Simulation summary

With DFT-PBEsol, we obtain for monoclinic Al3 Ga1 N4 in Cm, #8 ((001) in-plane biaxial strain of -2.25%) a longest center-to-vertex distance in the N coordination polyhedron of 1.933 Å and a relative change in the (001) interplanar spacing of 1.587 %.

Calculations on trigonal Gd1 La1 O2 Te1 in P3m1, #156 with DFT (LDA) yield a net magnetization of 1.40 μB per atom.